harmonic transition-state theory on r2SCAN+rVV10//rev-vdW-DF2 gives the elementary step SiH3Cl* → SiH3* + Cl* on the F-precovered (10.1 per nm²) Si-terminated RhSi(011) surface of MnP type, axes b < a < c (supercell area of 1.58 nm²) (remark: the same calculation in rev-vdW-DF2 missed its lab check on clean surfaces' barriers; the surface itself rearranges; the layer rearranges into a lower form than its reference; an adsorbed state may be short-lived; the layer has a lower arrangement that the search missed; the barrier may be too high, as the path starts above the reactants' lowest state; counts from the reactant's rearranged layer; the top may be too high, as its layer is in a higher form than the reactant's; may include a further rebuilding of the surface; a lower path, on which other bonds change too, may exist; DFT didn't follow the whole path) a decadic logarithm of the forward rate coefficient in s⁻¹ at 200 °C of -23.7, a decadic logarithm of the forward rate coefficient in s⁻¹ at 300 °C of -17.4 and a decadic logarithm of the forward rate coefficient in s⁻¹ at 400 °C of -13.0.

harmonic transition-state theory on rev-vdW-DF2 gives the elementary step cyclo[CH(SiH3)CHCHCHCH]* → C5H5* + SiH3* on HfSi(210) (Si termination, cell axes b < c < a) (remark: this method missed its lab check on barriers) a decadic logarithm of the forward rate coefficient in s⁻¹ at 200 °C of 9.0, a decadic logarithm of the forward rate coefficient in s⁻¹ at 300 °C of 9.8, a decadic logarithm of the forward rate coefficient in s⁻¹ at 400 °C of 10.4, a log10 of the backward rate constant in site⁻¹ s⁻¹ at 300 °C and unit coverages of 4.1 and a log10 of the reaction probability per gas-surface collision at 300 °C of 0.0.